HSE06 run on N on O's site near the interface of amorphous HfO2 on amorphous In3GaZn2O8, 0.5 Å into the amorphous In3GaZn2O8 from interface 1 (remark: one site in one model; a metastable level; the glass itself may hold the carrier; this method missed its lab check) finished: trap energy E_T − E_V for the +1/0 transition, with respect to the a-In3GaZn2O8 valence band = 1.28 eV
HISS run on O-vacancy complex with 2 N in place of 2 neighboring O, near the interface between amorphous Al2O3 and the amorphous In3GaZn2O8 beneath it, 0.4 Å into the amorphous In3GaZn2O8 from interface 1 (remark: one site in one model; involves a charge at which two N have bonded as N2 or its anion; includes a wider rearrangement of the stack; an unsure charge correction; the same calculation in HSE06 missed its lab check) finished: trap energy E_T − E_V for the +6/+5 transition, with respect to the a-In3GaZn2O8 valence band = 1.67 eV